Computed values

Q: What does BEEF-vdW give for AlCd₂Ca₃ (P4/mmm)?
A: The N(E) within ~0.2 eV of E_F is 0.605 states/eV per atom.

Task: estimate the DFT (LDA) result for Co2CuAl (Fmmm).
Answer: N(E) within ~0.4 eV of E_F 1.343 states/eV per atom, degree of spin polarisation around E_F -62.50 % and largest on-site spin moment 0.916 μB

Q: What does optB88-vdW give for ordered Sn₀.₅Ge₀.₅S₀.₅Se₀.₅ (Pmmn) (at 1.5 GPa)?
A: The volume per atom is 24.4 Å³/atom.

Task: estimate the DFT-PBEsol result for NiHfP (P6̄m2).
Answer: volume per atom 14.1 Å³/atom

Task: estimate the SevenNet-l3i5 (machine-learned potential) result for VTa₂B₄ (Immm).
Answer: volume per atom 10.0 Å³/atom

Q: What does DFT-HSE06 give for Nb₃Ti₃C₄N₂ (P4mm)?
A: The N(E) within ~0.4 eV of E_F is 0.290 states/eV per atom.

Task: estimate the PET-OMat-S (machine-learned potential) result for Ti2AlC (R-3m).
Answer: minimum optical phonon frequency ω_min at the Γ point (imaginary modes negative) 175.2 cm⁻¹

Q: What does DFT-PBEsol give for LuSc2AlN4 (R3m) (remark: without LO-TO splitting)?
A: The top zone-centre optical mode is 675 cm⁻¹.